First-principles data

step HCl* + O* → OH* + Cl* on the (0001) facet of Ru / rev-vdW-DF2 (remark: not checked against measurements) / reaction energy (each species adsorbed separately) -1.27 eV
cyclo[C(CHC)CHCHCHCH]_ad + O_ad → cyclo[C(CC)CHCHCHCH]_ad + OH_ad on the (110) surface of Mo / rev-vdW-DF2 (remark: not checked against measurements) / reaction energy (each species adsorbed separately) 0.92 eV
HCHO(ads) → HCO(ads) + H(ads) on Si-terminated IrSi(011) (axes b < a < c) / r2SCAN+rVV10//rev-vdW-DF2 (remark: not checked against measurements) / reaction energy (each species adsorbed separately) 0.04 eV
clean Co(0001), reaction [C4H9S]* + HfCl4 → Cl* + [C4H9S]HfCl3 at a full inhibitor layer of butanethiol (bound by BuSH → C4H9S* + ½ H2; 6.1 per nm²), lateral cell area: 1.47 nm² / optB88-vdW//r2SCAN+rVV10 (remark: not checked against measurements; the separated products may be too high) / reaction energy (from the separated reactants to the separated products) 1.15 eV
dissociation of adsorbed CH<sub>3</sub>NCH into adsorbed CH<sub>3</sub>NC and H on the Co/Si-terminated CoSi(100) surface / rev-vdW-DF2 (remark: not checked against measurements) / reaction energy (each species adsorbed separately) 0.31 eV
α-cristobalite SiO<sub>2</sub>(101) with single silanols (one OH per surface Si) at 4.9 per nm², reaction O-SiCl3* + NH3 → O-SiCl2(NH2)* + HCl (co-reactant's ligand exchange; following O-H* + SiCl4 → O-SiCl3* + HCl; the grafted Si is bonded to one O of the surface), 1.63 nm² slab cell / r2SCAN+rVV10 (remark: not checked against measurements) / reaction energy (from the separated reactants to the separated products) 0.05 eV / reaction energy (from the separated reactants to the separated products, at the best site found) -0.05 eV / reaction energy (from the separated reactants to the adsorbed products, before desorption) -0.50 eV / desorption energy of the gaseous product 0.54 eV
elementary step Al(C<sub>2</sub>H<sub>5</sub>)<sub>2</sub>* + ScCl<sub>3</sub>* → Al(C<sub>2</sub>H<sub>5</sub>)<sub>2</sub>Cl* + ScCl<sub>2</sub>* on Al/Sc-terminated Al<sub>3</sub>Sc(111) / RPBE//rev-vdW-DF2 (remark: this method puts whole depositions too far uphill) / reaction energy (each species adsorbed separately) 0.77 eV
clean Si(001)-(2×1) under −3.0% biaxial strain, reaction Al (adatom) + Si (top layer) → Al (top layer) + Si (adatom) (an adatom's exchange into the top layer), 2.22 nm² slab cell / r2SCAN+rVV10 (remark: not checked against measurements) / reaction energy 0.27 eV